Calculated properties

formula; space group; system; theory; remark; result
HfRh2Zn; P4/mmm; neutral missing hafnium atom, supercell of 32 atoms; rev-vdW-DF2; -; density of states within about 0.4 eV of the Fermi energy 0.325 states/eV per atom
Zr2SeS; Pc; -; DFT (r2SCAN); -; V/N 19.0 Å3/atom
Cu2HgGeTe2S2; Fmm2; -; SCAN; doubtful: it includes the strain energy of another functional's geometry; E_form -0.20 eV atom⁻¹
Ga2AlAsTe3; Cm; -; DFT (r2SCAN); -; average distance d_avg from Te to the 2 nearest atoms 2.624 Å
arsenious oxide (As2O3); C2; two-dimensional structure, N = 4 layers; r²SCAN+rVV10; -; CBM depth below vacuum 2.19 eV
TiVSnS6; R3; two-dimensional structure, 1-layer; PET-OMat-S (machine-learned potential); doubtful: it includes the strain energy of another functional's geometry; E_form -0.75 eV atom⁻¹
Ga2Al2P3Sb; C2; neutral P-on-Al antisite, 32-atom cell; DFT-LDA; -; "total magnetic moment per cell 0.000 Bohr magnetons; max. atomic spin moment m_s 0.000 Bohr magnetons"
CdHg2Zn2Se5(100); Imm2; d_slab = 8.3 Å; HISS; -; VBM depth below vacuum 6.18 eV